According to HSE06+D3(BJ), substitutional Cl on the Se site (site 2 of 2) in S1 Se2 [No. 4] (1 of 24 replaced) has a theoretical widest band gap in the vicinity of the Fermi level of 1.270 eV, a theoretical ε(lowest unoccupied) − ε(highest occupied) of 0.946 eV, a total spin moment m_s of the cell of 1 μB and a maximum site-projected spin moment of 0.336 μB.
At the DD-r2SCANH level, a neutral S-on-Te antisite in In2 S1 Te2 [No. 8] (supercell of 35 atoms) shows a theoretical widest band gap in the vicinity of the Fermi level of 2.284 eV and a theoretical ε(lowest unoccupied) − ε(highest occupied) of 2.284 eV.
According to DFT (LDA), a neutral Te vacancy defect (site 2 of 2) in Cd2 Hg2 Se1 Te3 [No. 25] (supercell of 32 atoms) has a theoretical widest band gap in the vicinity of the Fermi level of 0.487 eV and a theoretical ε(lowest unoccupied) − ε(highest occupied) of 0.487 eV.
According to DFT-PBEsol, substitutional Pb on the In site (site 2 of 2) in Br3 In1 Tl1 [No. 146] (1 of 6 replaced) (remark: doubtful: the moment doesn't fit the electron count, so bands are partly filled on this k-mesh) has a theoretical widest band gap in the vicinity of the Fermi level of 0.371 eV and a theoretical ε(lowest unoccupied) − ε(highest occupied) of 0.000 eV.
At the DFT-HSE06 level, SrLa2HfO6 [R3] shows a theoretical widest band gap in the vicinity of the Fermi level of 5.709 eV and a theoretical ε(lowest unoccupied) − ε(highest occupied) of 5.709 eV.
According to DFT-HSE06, a neutral O vacancy defect in Br2 Fe1 H4 O2 [No. 12] (supercell of 36 atoms) has a theoretical widest band gap in the vicinity of the Fermi level of 3.616 eV, a theoretical ε(lowest unoccupied) − ε(highest occupied) of 3.616 eV, a total spin moment m_s of the cell of 16 μB and a maximum site-projected spin moment of 3.574 μB.
According to DFT-r2SCAN, substitutional Te on the S site (3-fold site) in aluminium sulphide [No. 109] (1 of 24 replaced) has a theoretical widest band gap in the vicinity of the Fermi level of 3.164 eV and a theoretical ε(lowest unoccupied) − ε(highest occupied) of 3.164 eV. In experiments on undoped Al2S3 (P61), the band gap is 4.1 eV.
At the DFT-HSE06 level, substitutional Sb on the S site (site 1 of 3) in S1 Se1 Zn2 [No. 6] (1 of 6 replaced) (remark: doubtful) shows a theoretical widest band gap in the vicinity of the Fermi level of 1.107 eV, a total spin moment m_s of the cell of 0.500 μB and a maximum site-projected spin moment of 0.214 μB.
At the DFT-HSE06 level, Te substituting for S (site 1 of 3) in Cd2Hg2S3Se [Pm] (1 in 12) shows a theoretical widest band gap in the vicinity of the Fermi level of 0.879 eV and a theoretical ε(lowest unoccupied) − ε(highest occupied) of 0.879 eV.
At the B1WC level, substitutional Ir on the Rh site in Ag1 Ca1 H6 Rh1 [No. 216] (1 of 4 replaced) shows a theoretical widest band gap in the vicinity of the Fermi level of 3.217 eV and a theoretical ε(lowest unoccupied) − ε(highest occupied) of 3.217 eV.
At the DFT-HSE06 level, substitutional Pb on the vanadium site in yttrium orthovanadate [No. 15] (1 of 4 replaced) shows a theoretical widest band gap in the vicinity of the Fermi level of 3.429 eV, a theoretical ε(lowest unoccupied) − ε(highest occupied) of 0.000 eV, a total spin moment m_s of the cell of 1 μB and a maximum site-projected spin moment of 0.269 μB. Experiment gives undoped YVO4 (I41/amd) a band gap of 3.7 eV (host lattice of activated phosphor).
At the DFT-HSE06 level, Co5 Sb5 Ta4 [No. 82] shows a theoretical widest band gap in the vicinity of the Fermi level of 1.522 eV and a theoretical ε(lowest unoccupied) − ε(highest occupied) of 1.522 eV.
At the DFT-r2SCAN level, Al4 As6 Ga1 In1 [No. 6] shows a theoretical widest band gap in the vicinity of the Fermi level of 1.522 eV and a theoretical ε(lowest unoccupied) − ε(highest occupied) of 1.522 eV.
According to PBEsol+SOC, substitutional Se on the Si site (site 2 of 2) in 4H-silicon carbide (1 of 16 replaced) has a theoretical widest band gap in the vicinity of the Fermi level of 0.648 eV and a theoretical ε(lowest unoccupied) − ε(highest occupied) of 0.000 eV. As measured, undoped SiC (4H, P63mc) has a band gap of 3.2 eV (300 K).
According to DD-r2SCANH, a neutral Cd vacancy (site 1 of 4) in Cd4SeTe3 [Pc] (32-atom cell) has a theoretical widest band gap in the vicinity of the Fermi level of 1.391 eV and a maximum site-projected spin moment of 0.194 μB.
At the PBE0-1/3+SOC level, a neutral Se-on-S antisite (site 3 of 3) in Hg1 S3 Se2 Zn4 [No. 44] (supercell of 30 atoms) shows a theoretical widest band gap in the vicinity of the Fermi level of 3.175 eV and a theoretical ε(lowest unoccupied) − ε(highest occupied) of 3.175 eV.